Computed values

formula	system	functional	remark	lowest single-hop migration barrier [eV]
In_i in amorphous W$_4$N	relaxation started from the biggest holes in the network, averaged over sites	r2SCAN	this method missed its lab check; a learned potential made the glass; a lower path may be missing; other atoms move most in some hops; single hops understate the barrier to diffusion	2.71